{"formula": "3C-SiC", "sg": "#216", "case": "arsenic interstitial defect, in the q = +5 charge state", "xc": "PBEsol (partly with r2SCAN force constants) + T-matrix", "remark": "not checked against measurements; the defect's scattering is probably a little low; a charged defect's resonance can depend on the cell's size", "lowest resonant phonon-scattering frequency, sharp or broad, from the scattering phase shifts [THz]": 4.8}
{"formula": "BN", "sg": "F-43m", "case": "Co on B's site, charge -1, 3 unpaired electrons", "xc": "HSE06 (partly with r2SCAN force constants) + T-matrix", "remark": "not checked against measurements; the defect's scattering is probably a little low; a charged defect's resonance can depend on the cell's size; leaves out scattering by the defect's spin or reorientation", "lowest resonant phonon-scattering frequency, sharp or broad, from the scattering phase shifts [THz]": 7.3}
{"formula": "wurtzite AlN", "sg": "P63mc", "case": "As on Al's site, neutral", "xc": "r2SCAN + T-matrix", "remark": "not checked against measurements", "lowest resonant phonon-scattering frequency, sharp or broad, from the scattering phase shifts [THz]": 3.6}
{"formula": "alpha-Al₂O₃", "case": "chlorine substituting for oxygen, in the q = +1 charge state", "xc": "PBEsol (partly with r2SCAN force constants) + T-matrix", "remark": "not checked against measurements; the defect's scattering is probably a little low; a charged defect's resonance can depend on the cell's size", "lowest resonant phonon-scattering frequency, sharp or broad, from the scattering phase shifts [THz]": 5.7}
{"formula": "zinc blende GeSi", "case": "gold substituting for silicon, ordered approximant, net defect charge -1 e", "xc": "HSE06 (partly with r2SCAN force constants) + T-matrix", "remark": "not checked against measurements; rough, as its electronic state depends on the k-points; the real, disordered material conducts heat much less well; the force constants are rough", "lowest resonant phonon-scattering frequency, sharp or broad, from the scattering phase shifts [THz]": 1.4}
{"formula": "monoclinic HfO2", "sg": "P21/c", "case": "Zr on Hf's site, neutral", "xc": "r2SCAN + T-matrix", "remark": "not checked against measurements; the host's anharmonic force constants fit less well than usual", "lowest resonant phonon-scattering frequency, sharp or broad, from the scattering phase shifts [THz]": 6.3}
{"formula": "beta-Si₃N₄", "case": "tin substituting for silicon, charge state q = 0", "xc": "r2SCAN + T-matrix", "remark": "not checked against measurements; this method makes the pure crystal's conductivity far too high", "lowest resonant phonon-scattering frequency, sharp or broad, from the scattering phase shifts [THz]": 4.0}
{"formula": "α-GaN", "case": "molybdenum substituting for gallium, q = +1, spin state 2S = 2", "xc": "PBEsol (partly with r2SCAN force constants) + T-matrix", "remark": "not checked against measurements; the defect's scattering is probably a little low; a charged defect's resonance can depend on the cell's size; leaves out scattering by the defect's spin or reorientation; from a small supercell, whose images affect the defect strongly", "lowest resonant phonon-scattering frequency, sharp or broad, from the scattering phase shifts [THz]": 3.0}